Cs5Tl3Ni8Cr12O48 in R3
functional: Boltzmann equation in r2SCAN+U
fraction of the lattice thermal conductivity from wave-like tunneling at 300 K in r2SCAN with a Hubbard U correction: 74 %
r2SCAN+U average phonon linewidth-to-frequency ratio at 300 K: 6.1 %